Simulation summary

Within PBEsol, C2 La3 Si2 (No. 139) is found to have a mass density of 5.695 g cm⁻³, a mean nearest-neighbor separation of 2.245 Å, a unit-cell parameter a of 3.820 Å, a c lattice constant of 19.86 Å and a mean distance between the La site and its first-shell neighbors of 3.237 Å.

Within r²SCAN, Zr4C3O (R-3m) is found to have a mass density of 6.699 g cm⁻³, a mean nearest-neighbor separation of 2.295 Å, a unit-cell parameter a of 3.325 Å, a c lattice constant of 32.38 Å and an average distance from the Zr site to its 6 nearest neighbors of 2.349 Å.

Within PBEsol, S3 Se1 Zn4 (No. 156) is found to have a mass density of 4.522 g cm⁻³, a mean nearest-neighbor separation of 2.335 Å, a unit-cell parameter a of 3.834 Å, a c lattice constant of 12.60 Å and an average distance from the Zn site to its 4 nearest neighbors of 2.353 Å.

Within r²SCAN, Al3 Ni3 Si1 (No. 166) is found to have a mass density of 5.317 g cm⁻³, a mean nearest-neighbor separation of 2.424 Å, a unit-cell parameter a of 7.897 Å, a c lattice constant of 4.947 Å and an average distance from the Ni site to its 8 nearest neighbors of 2.436 Å.